According to r²SCAN, the (110) MgMo₄Ir₅ surface [P4/mmm, tetragonal] (5.9 Å film) has a mean density of states in a window of roughly ±0.2 eV centred on EF of 0.845 states/eV per atom.
At the BLYP level, the (100) MnRh₂Sb surface [I4/mmm, tetragonal] (8.2 Å film) shows a mean density of states in a window of roughly ±0.2 eV centred on EF of 0.634 states/eV per atom, a spin polarization near EF of 24.62 % and a maximum local spin moment of 4.183 μB.
According to r²SCAN, the (001) NaMoF₆ surface [Fm3̄m, cubic] (12.6 Å film) has a mean density of states in a window of roughly ±0.2 eV centred on EF of 0.370 states/eV per atom, a spin polarization near EF of 100 % and a maximum local spin moment of 0.674 μB.
According to LDA, the (10-11) surface of La2Pd6Zn [P-3m1] (7.6 Å film) has a mean density of states in a window of roughly ±0.2 eV centred on EF of 0.315 states/eV per atom.
At the HSE12s level, the (110) Ti₂MoPd surface [Fm3̄m, cubic] (4.4 Å film) shows a mean density of states in a window of roughly ±0.2 eV centred on EF of 0.660 states/eV per atom.
At the HSE level, ordered Mg₀.₈Zn₀.₂Ag [P4/mmm, tetragonal] shows a mean density of states in a window of roughly ±0.2 eV centred on EF of 0.228 states/eV per atom.
At the r²SCAN level, the (101) Th₂Ge surface [I4/mcm, tetragonal] (9.3 Å film) shows a mean density of states in a window of roughly ±0.2 eV centred on EF of 0.971 states/eV per atom.
According to HSE, Heusler ZrNi₂Sn has a mean density of states in a window of roughly ±0.2 eV centred on EF of 0.323 states/eV per atom and a mean Fermi velocity ⟨vF⟩ of 5.623 10⁵ m/s.
According to r2SCAN+rVV10, the (100) SrMgPdGe₂ surface [I4̄m2, tetragonal] (8.6 Å film) (remark: doubtful) has a mean density of states in a window of roughly ±0.2 eV centred on EF of 0.461 states/eV per atom.
At the HSE level, Ba₂MgAu₆Al [R3̄m, rhombohedral] shows a mean density of states in a window of roughly ±0.2 eV centred on EF of 0.383 states/eV per atom.
According to GGA-PBEsol, MgScRhPt [F4̄3m, cubic] has a mean density of states in a window of roughly ±0.2 eV centred on EF of 0.467 states/eV per atom, a mean Fermi velocity ⟨vF⟩ of 4.200 10⁵ m/s, a Hill-averaged shear modulus GH of 40.23 GPa, a VRH-averaged elastic modulus E of 110.5 GPa, an elastic stiffness coefficient c11 of 165.0 GPa and an elastic stiffness coefficient c12 of 134.8 GPa.
At the HSE level, WIr₃Co₂ [C2/m, monoclinic] shows a mean density of states in a window of roughly ±0.2 eV centred on EF of 0.455 states/eV per atom, a spin polarization near EF of -1.23 % and a maximum local spin moment of 2.119 μB.
At the BLYP level, MoPd2 [R-3m] shows a mean density of states in a window of roughly ±0.2 eV centred on EF of 1.103 states/eV per atom and a mean Fermi velocity ⟨vF⟩ of 3.925 10⁵ m/s.
According to LDA, Y2SiSe [I41/amd] has a mean density of states in a window of roughly ±0.2 eV centred on EF of 0.208 states/eV per atom.
At the LDA level, a sheet of MnCo₂Se₆ [C2/m, monoclinic] (2 layers) shows a mean density of states in a window of roughly ±0.2 eV centred on EF of 0.435 states/eV per atom, a spin polarization near EF of 5.26 % and a maximum local spin moment of 2.946 μB.
According to HSE, the (101̄1) RhPt₄ surface [R3̄m, rhombohedral] (7.1 Å film) has a mean density of states in a window of roughly ±0.2 eV centred on EF of 0.782 states/eV per atom.
At the r²SCAN level, the (111) surface of Sc2Ir6B [Fm-3m] (9.2 Å film) shows a mean density of states in a window of roughly ±0.2 eV centred on EF of 0.825 states/eV per atom.
According to GGA-PBEsol, the (001) Zr₂In surface [C2/m, monoclinic] (6.9 Å film) has a mean density of states in a window of roughly ±0.2 eV centred on EF of 1.135 states/eV per atom.
According to GGA-PBEsol, the (001) WIr₂Al₈ surface [Immm, orthorhombic] (11.0 Å film) has a mean density of states in a window of roughly ±0.2 eV centred on EF of 0.403 states/eV per atom.
According to r²SCAN, the (110) Sc₃Ir₂Cu surface [P4/mmm, tetragonal] (6.7 Å film) has a mean density of states in a window of roughly ±0.2 eV centred on EF of 0.593 states/eV per atom.
At the GGA-PBEsol level, the (110) Ba₄Mg₅La surface [P4/mmm, tetragonal] (11.8 Å film) (remark: doubtful) shows a mean density of states in a window of roughly ±0.2 eV centred on EF of 1.191 states/eV per atom.
According to HSE, fluorite-type PtAl2 [Fm-3m] has a mean density of states in a window of roughly ±0.2 eV centred on EF of 0.338 states/eV per atom and a mean Fermi velocity ⟨vF⟩ of 11.65 10⁵ m/s.
According to vdW-DF2, the (100) TiNb₂Si₂ surface [P4/mbm, tetragonal] (10.0 Å film) has a mean density of states in a window of roughly ±0.2 eV centred on EF of 0.868 states/eV per atom.
At the mBEEF level, the (112̄0) NiCuAl₃ surface [R3m, rhombohedral] (8.3 Å film) shows a mean density of states in a window of roughly ±0.2 eV centred on EF of 0.465 states/eV per atom.